First-principles data

Formula & Space group & Method & Result \\
\hline
TaCo3 & I4/mmm & PET-OMat-S (machine-learned potential) & energy of formation -0.16 eV/atom \\
SrPdSb3 & I4mm & AM05 & computed band gap 0.00 eV \\
CuInSTe & R3m & PET-OMat-S (machine-learned potential) & volume 26.7 Å³/atom \\
TaV2Ni6Hg3 & Cmmm & r²SCAN & density of states within about 0.4 eV of the Fermi level 0.796 states/eV per atom; shear modulus (Hill average) 55.83 GPa; Young's modulus (Hill average) 150.2 GPa; Poisson's ratio (Hill average) 0.345; longitudinal speed of sound in a polycrystal 4.402 km/s; transverse speed of sound in a polycrystal 2.139 km/s \\